Crystal & Symmetry & Functional & Result \\
\hline
Sr2Ag8ZnHg & P-6m2 & r2SCAN meta-GGA & lowest optical-branch frequency at the BZ center (negative for an imaginary mode) 42.00 cm⁻¹ \\
CaNaP & F-43m, No. 216 & MN15 & computed bandgap energy 3.56 eV \\